At the RPBE//r2SCAN+rVV10 level, the reaction N-H* + SiHMe3 → N-SiMe3* + H2 (first ligand exchange) on β-Si3N4(0001) with 6.0 NH2 and 6.0 NH per nm² (1.50 nm² cell) (remark: r2SCAN+rVV10 missed its lab check on barriers) shows an E_act (adsorbed reactants → TS) of 2.31 eV, an E(TS) − E(separated reactants) of 2.49 eV, a reverse activation barrier E_a,r with respect to the adsorbed products of 2.38 eV and an overall barrier height including desorption, max(E_j − E_i) over all states i and later states j of 2.49 eV. At the PBEsol ΔSCF on r2SCAN+rVV10 geometries level, an F atom (bonded to W; F-W 1.83 Å; one of 2 alike) of intact adsorbed WF6 on pristine monoclinic ZrO2(-111) (at a coverage of 0.75/nm²) (remark: not checked against measurements; at best metastable, as a reacted form is lower; less sure, as electrons probably drifted into a level that the hole pulls down) shows a F 1s binding energy shift relative to F bonded to W in gas-phase WF6 of -2.29 eV. According to rev-vdW-DF2//r2SCAN+rVV10, the etch step (*Ge)2(*SiH)Ge• + COF2(g) → (*Ge)2(*SiH)GeF + COF(g) (the dangling bond taking F from COF2) on dimerized Si0.5Ge0.5(100)-(2×1) with all dimer atoms singly capped by hydrogen (1.22 nm² slab model) (remark: not checked against measurements; one random arrangement of the alloy) has a binding energy of the reactant to the surface (negative if bound) of -0.20 eV, an E(separated products) − E(separated reactants) of 0.48 eV, a final-state energy relative to the separated reactants (products still adsorbed) of 0.23 eV and an energy required to desorb the volatile reaction product of 0.25 eV. According to HSE06 hybrid DFT, a single Si vacancy in the near-interface region of HfO2 on (001)-oriented Si (3.0 Å into the Si from interface 2, the lower (001) face of Si against HfO2, at a site bonded to 4 Si, Fermi level at the VBM of Si, against Si) (remark: one site in one model; not converged with the cell's size; not checked against measurements) has a defect formation energy in charge state +2 of 3.43 eV. At the ωB97X-D3(BJ) level, the gas-phase oxidative addition IrCp + H2O → IrHCp(OH) shows a ΔS‡ (298 K, 1 bar, singlet path, vs. separated reactants) of -164.4 J/(mol K) and a ZPE contribution to ΔH‡ relative to the separated reactants on the singlet surface of -0.3 kJ mol⁻¹. According to HSE06 hybrid DFT, a La–vacancy defect pair (La_Al–V_O) in corundum (Al2O3) (ground-state configuration in each charge state) (remark: the supercell may bias an open shell's anisotropy; not checked against measurements) has a change in formation energy per unit tensile biaxial strain in the (001) plane for charge state +1 with the Fermi level at the valence band maximum of -366 meV/%, a strain sensitivity of the defect formation energy under [100] uniaxial tensile stress, signed minimum over orientations (q = +1, Fermi level at VBM) of -155 meV/% and an upper limit over orientations of the formation energy vs. tensile strain slope, uniaxial stress along [100], charge +1, Fermi energy at the valence band edge of -91 meV/%. According to r2SCAN molecular dynamics, the recoil ejection of H from the surface of initially bare Si(100), with buckled dimers (p(2×2)), then modified (added HBr: 5.1 per nm²) (kick along the outward normal to the H atom, which has 1 H-Si bond to the surface and lies 1.07 Å below the highest atom, 1.18 nm² cell at 0 K, one trajectory after a recoil of 3.932 eV) has a peak retarding force on the recoiling hydrogen atom of 2.91 eV/Å, a displacement of H along the outward surface normal at the maximum restoring force of 0.80 Å, an emission angle with respect to the normal at the moment the hydrogen escapes the surface of 40 °, a surface-parallel component of the H kinetic energy at escape of 0.06 eV, a total kinetic energy of the slab atoms at the moment the H comes clear of 0.17 eV and a max. displacement in the slab as the H gets clear of 1.63 Å. At the HSE06-D3(BJ)//r2SCAN+rVV10 level, the etch step (*O)SiF3 + HCl(g) → *OH + SiClF3(g) (HCl breaking the last Si-O back bond; once the site has reacted with 3 HF) on bare α-quartz SiO2(0001) closed by siloxane bridges (1.44 nm² slab model) (remark: r2SCAN+rVV10 missed its lab check on barriers) shows an E_act (adsorbed reactants → TS) of 1.40 eV, a ΔE‡ measured from the separated reactants of 1.14 eV, a reverse activation barrier with respect to the adsorbed final state of 1.13 eV and a maximum energy increase from any state to any later state along the reaction path, counting desorption of 1.40 eV. According to HSE06 hybrid DFT, Al on Si's site next to interstitial H in Si2N2O in Cmc21 (in its lowest form at each charge) (remark: the pair may not be bound; not checked against measurements) has a change in charged-state formation energy at E_F = VBM, q = -2, hydrostatic ΔV/V = -1.5% of 162 meV, a change in charged-state formation energy at E_F = VBM, q = -2, hydrostatic ΔV/V = +1.5% of -165 meV, a ΔE_form (-2% biaxial strain, (001) plane, q = -2, E_F at VBM) of 296 meV, a strain-induced shift in formation energy for charge state q = -2 with E_F at the valence band maximum, uniaxial stress along [100], ε = -1% of 97 meV and a strain-induced shift in formation energy for charge state q = -2 with E_F at the valence band maximum, uniaxial stress along [100], ε = +1% of -104 meV. At the B2GP-PLYP-D3(BJ)//ωB97X-D3(BJ) level, the gas-phase ion-pair formation e⁻ + Ge(OH)(iPr-amd) → Ge(iPr-amd)⁺ + OH⁻ + e⁻ (iPr-amd: N,N'-diisopropylacetamidinato) (remark: not checked against measurements) shows a thermodynamic threshold energy at 0 K of 7.89 eV. At the HISS level, Zr on Ga's site next to a vacancy of Ga in β-Ga2O3 in C2/m (on the Ga site with 4 O neighbours at a mean 1.84 Å and the Ga site with 6 O neighbours at a mean 2.00 Å, net spin 1 μB at charge -1 and 0 μB at charge -2, in a metastable form at charge -1 and -2) (remark: one charge is never the lowest (negative U); such barriers missed their lab check, and real ones can be far lower) shows a classical thermal barrier for electron capture from the 1D configuration-coordinate model, starting charge state -1 of 0.26 eV and an activation barrier for capture of an electron at charge -1, Marcus model of 0.26 eV. According to r2SCAN meta-GGA, an O atom (bonded to 1 In, 1 Ga and 2 Zn; 3.60 Å from the defect) at an O vacancy (charge +2; the missing O was bonded to 1 In, 1 Ga and 2 Zn; nearest metals Zn at 2.1 Å, Zn at 2.3 Å, In at 2.4 Å, Ga at 2.4 Å and Zn at 3.3 Å) in amorphous InGaZnO_x (In/Ga/Zn molar ratio 2/1/3) (remark: such values missed their lab check; a learned potential made the glass; the sign means little, as η is near 1) has a C_Q(¹⁷O) of 1.83 MHz and an electric-field-gradient (EFG) asymmetry η of 0.93.